r²SCAN run on Ru3PtAl4 in R-3m, (11-20) surface, 8.4 Å film finished: surface energy = 2.4 J/m2
HISS run on rhombohedral MgRh2Bi4 in R-3m finished: theoretical band gap = 0.0 eV
GGA-PBEsol run on hexagonal Ti2Al in P-62m finished: volume = 16 Å³/atom
r²SCAN run on tetragonal PtCu2Al (100) surface in I-4m2, 7.5-Å-thick slab finished: mean distance to the nearest neighbour = 2.552 Å, distance between the film's outermost nuclei = 5.593 Å, shortest distance between two atoms = 2.511 Å
rev-vdW-DF2 run on monoclinic ordered CaAgTeI0.75Cl0.25 in Cm (remark: doubtful: the cell and its end members may not have kept one structure) finished: energy of mixing from CaAgTeI and CaAgTeCl in the R-3m structure = 7.560 meV/atom
GGA-PBEsol run on La3Au2As4, (010) thin film, thickness ≈ 8 Å, indices referred to the ordered cell, P substituted for the outermost As finished: density of states within about 0.2 eV of the Fermi level = 0.273 states/eV per atom
r²SCAN run on AlB2-type NbB2 in P6/mmm, P substituting for B, 1 in 16 finished: density of states within about 0.4 eV of the Fermi level = 0.372 states/eV per atom
BEEF-vdW run on C38-type manganese aluminum germanide, point defect Sb_Al, substituted fraction x = 1/8 (remark: doubtful: it includes the strain energy of another functional's geometry) finished: substitution energy = 1.8 eV
r²SCAN run on orthorhombic TiRh2Au6 in Immm (remark: doubtful: the cell and its end members may not have kept one structure) finished: energy of mixing from TiRh8 and TiAu8 in the I4/mmm structure = 8.368 meV/atom
PET-OMat-S (machine-learned potential) run on triclinic In4Al3P3As4 in P1, point defect v_P^{0} (site 3 of 3), 42-atom supercell, elemental reference states finished: formation energy = 2.3 eV
HSE run on orthorhombic SrAgAl2Si (010) surface in Imm2, 10.9-Å-thick slab (remark: doubtful: it includes the strain energy of another functional's geometry) finished: surface energy = 0.9 J/m2
LDA run on chalcopyrite copper aluminum diselenide in I-42d finished: theoretical widest gap near the Fermi level = 0.849 eV, theoretical gap between filled and empty levels = 0.849 eV; vs observed: band gap 2.6 eV
HSE run on rhombohedral La2PtAl6Si4 (10-11) surface in R-3m, 3.6-Å-thick slab finished: work function = 4.1 eV
PET-OMat-S (machine-learned potential) run on monoclinic Ti2CoIn (100) surface in C2/m, 18.5-Å-thick slab finished: surface energy = 1.5 J/m2
MACE-MPA-0 (machine-learned potential) run on K2TaSnO6 in Fm-3m, neutral Sn interstitial, 30-atom cell, from the pure elements (remark: doubtful) finished: formation energy = 0.0 eV
r²SCAN run on rhombohedral CoOsF6 (11-20) surface in R-3, 5.2-Å-thick slab finished: mean distance to the nearest neighbour = 1.873 Å, distance between the film's outermost nuclei = 5.142 Å, shortest distance between two atoms = 1.806 Å
r²SCAN run on WFePt2 in P4/mmm, (110) surface, 5.8 Å film finished: work function = 4.8 eV
r²SCAN run on cubic Ta2WMn (110) surface in Fm-3m, 6.6-Å-thick slab (remark: doubtful) finished: surface energy = 2.7 J/m2
rev-vdW-DF2 run on Ca3AgIn2 in P4/mmm, (110) surface, 5.2 Å film finished: work function = 3.1 eV
r2SCAN+rVV10 run on tolovkite (IrSbS) in P213, (001)-oriented surface, 12.1-Å-thick slab finished: ionization energy = 5.1 eV
optB88-vdW run on La2RuPd in Fm-3m, (110) surface, 5.0 Å film (remark: doubtful: it includes the strain energy of another functional's geometry) finished: surface energy = 1.0 J/m2
HSE run on Sb4Te3 in R-3m, Cr substituting for Sb (3-fold site), 1 in 16 finished: theoretical gap between filled and empty levels = 0.000 eV, net spin moment of the cell = 3 μB, largest spin moment on one atom = 3.727 μB
GGA-PBEsol run on Sn3As2S6 in P-3, (10-11) surface, 4.4 Å film finished: electron affinity = 4.1 eV
HSE run on Zr2FeIn in P4/mmm, (110) surface, 11.1 Å film (remark: doubtful: it includes the strain energy of another functional's geometry) finished: surface energy = 1.6 J/m2
r2SCAN+D3(BJ) run on monoclinic AgNCO in P21/m, point defect Sn_N, substituted fraction x = 1/8 finished: mean distance from the doped site to its nearest neighbour = 2.211 Å, change in volume per atom = 10.61 %
GGA-PBEsol run on tetragonal Nb3Ge2 (100) surface in P4/mbm, 13.6-Å-thick slab finished: surface energy = 2.3 J/m2
N12-SX run on L12 titanium trialuminide in Pm-3m finished: density of states within about 0.4 eV of the Fermi level = 0.416 states/eV per atom
PET-OMAD-S (machine-learned potential) run on cubic ZrPtPdIn in F-43m finished: lowest optical phonon at the zone centre (negative if imaginary) = 68.48 cm⁻¹
r2SCAN+D3(BJ)-ATM run on orthorhombic selenium monosulfide (SeS) in P212121, point defect P_S (site 2 of 2), substituted fraction x = 1/16 finished: net spin moment of the cell = 1 μB, largest spin moment on one atom = 0.270 μB
N12 run on Sc5Bi4Te in I4/m, neutral O interstitial, 30-atom cell, from the pure elements (remark: doubtful: it includes the strain energy of another functional's geometry) finished: formation energy = -2.9 eV
r²SCAN run on tetragonal Ta4Ir5 in I4/mmm finished: density of states within about 0.4 eV of the Fermi level = 0.598 states/eV per atom
r²SCAN run on tetragonal Ca2MgNi4Sb3 in P-4m2, point defect Ni_Sb^{0} (4-fold site), 30-atom supercell, elemental reference states finished: formation energy = 2.6 eV